DFT (PBEsol) run on PbAgLi2 (space group F-43m) finished: density of states within about 0.2 eV of the Fermi level = 0.265 states/eV per atom, mean Fermi velocity = 10.18 10⁵ m/s